Simulation summary

r²SCAN+rVV10 predicts that InAsS (space group Pnma) has a theoretical band gap of 1.23 eV.
Boltzmann equation in PET-MAD, on a structure that the potential relaxed and DFT didn't predicts that monoclinic Ag₄CdP₁₂ (space group #14) (temperature: 300) has a mean lattice thermal conductivity at 300 K by the Boltzmann equation in a learned potential of 0.54 W/(m K), a mean lattice thermal conductivity with one isotope of each element at 300 K by the Boltzmann equation in a learned potential of 0.54 W/(m K), a mean width of the phonons, as a share of their frequency, at 300 K by the Boltzmann equation in a learned potential of 4.70 %, a share of the lattice thermal conductivity that is tunnelling between modes at 300 K by the Boltzmann equation in a learned potential of 40.00 %, a share of the heat-carrying phonons' scattering that is by four-phonon collisions at 300 K by the Boltzmann equation in a learned potential of 14.0 % and a free path beyond which half of the heat is carried at 300 K by the Boltzmann equation in a learned potential of 2.0 nm.
HSE06 gives tolovkite (IrSbS) a theoretical least direct gap of 2.32 eV.
r2SCAN predicts that Ta8MoGa2Sn (space group Cccm) has a shear modulus of 45 GPa and a Young's modulus of 124 GPa.
Boltzmann equation in r²SCAN gives scheelite LuVO₄ a share of the lattice thermal conductivity that is tunnelling between modes at 300 K by the Boltzmann equation in r2SCAN of 5.74 %, a ratio of the best direction's lattice thermal conductivity to the worst's at 300 K by the Boltzmann equation in r2SCAN of 1.24, a lattice thermal conductivity in its worst direction at 300 K by the Boltzmann equation in r2SCAN of 5.42 W/(m K), a mean width of the phonons, as a share of their frequency, at 300 K by the Boltzmann equation in r2SCAN of 1.81 % and a mean lattice thermal conductivity at 300 K by the Boltzmann equation in r2SCAN of 6.29 W/(m K). When LuVO4 (zircon type, I41/amd) is measured, the thermal conductivity is 9.77 W/(m K) (along c).
r²SCAN+rVV10, from the optical spectrum predicts that monoclinic Te₂Se (space group #12) has a plasma energy of the free electrons of 6.09 eV.
a switching path (energies and Berry phases in r²SCAN) predicts that triclinic Bi₄Fe₃CrO₁₂ (space group #1) has an ideal switching field of 4.0 MV/cm.
strained cells' stresses (r²SCAN+rVV10) predicts that triclinic Mg₃CdSb₈ (space group #1) has a longitudinal modulus, as AMSET was given it of 55 GPa.
r2SCAN predicts that the (11-20) surface of Ti5Si3C (space group P63/mcm) has a surface energy of 2.28 J/m².
r2SCAN predicts that a cubic Nb₆InSb(111) slab (space group #200) has a surface energy of 2.04 J/m².
r²SCAN+rVV10, from the optical spectrum gives Li17Mg5Pd7Ge7Te4 (space group R3m) a plasma energy of the free electrons of 3.31 eV.
r2SCAN predicts that an orthorhombic MgHfSb₂O₈(100) slab (space group #65) has an ionization potential of 7.74 eV.
r2SCAN gives hexagonal KMgB₄ (space group #191) a density of 2.53 g/cm³, an energy above competing phases of 262 meV/atom, a cohesive energy of 4.44 eV/atom and a states at Fermi level of 0.24 per eV per atom.
HSE06 gives cubic Ac₂Sn₂O₇ (space group #227) a theoretical band gap of 3.91 eV.
HSE06 gives monoclinic Cu₂ZnSnTe₂Se₂ (space group #5) a theoretical least direct gap of 0.60 eV and a theoretical band gap with spin-orbit coupling of 0.46 eV.
r2SCAN predicts that rhombohedral NaInO₂ (space group #166) has a net magnetic moment of 0.00 μB per atom.
r²SCANh predicts that tetragonal MgZn₂BeS₄ (space group #121) has a net magnetic moment of 0.00 μB per atom.
r2SCAN predicts that hexagonal Ti₃N₂Se (space group #194) has a bulk modulus of 197 GPa.
AMSET without the carriers' screening of phonons (r²SCAN's bands fitted to HSE06's, with spin-orbit coupling) predicts that monoclinic CuAuGa₂Te₄ (space group #7) (temperature: 600, bands: hse06, carriers: holes, doping: 19) has a Seebeck coefficient with 10¹⁹ holes per cm³ at 600 K by AMSET of 346 μV/K, a peak power factor with holes at 600 K by AMSET of 22.7 μW/(cm K²), a peak power factor with holes at 600 K by AMSET along the best axis of 25.2 μW/(cm K²), a ratio of the best axis's peak power factor with holes at 600 K by AMSET to the worst axis's at that doping of 1.2 and a peak figure of merit with holes at 600 K for an assumed lattice of 0.78.
Boltzmann equation in PET-MAD, on a structure that the potential relaxed and DFT didn't gives Cs3NaAl4O8 (space group P-1) (temperature: 300) a mean width of the phonons, as a share of their frequency, at 300 K by the Boltzmann equation in a learned potential of 9.85 %.
r²SCAN with independent particles and HSE06's gap, where absorption reaches 1 per μm gives ZnGa4Se5 (space group Cmcm) a photon energy at which absorption reaches 1 per μm of 1.69 eV.
r2SCAN gives the (100) surface of Ca3Al2Si3O12 (space group Ia-3d) (remark: may be polar) a surface energy of 1.83 J/m².
r²SCAN+rVV10 gives La3Tl (space group Pm-3m) (remark: the magnetic order is undecided) a largest atomic moment of 0.20 μB, a magnetisation of 0.08 T, a size of the spin polarisation at Fermi level of 17 % and a lead of parallel spins over the best other order of 3 meV per magnetic atom.
r²SCAN+rVV10 predicts that monoclinic K₂InGaSn₄ (space group #4) has a lattice thermal conductivity in its best direction at 300 K by the Boltzmann equation in r2SCAN of 1.46 W/(m K).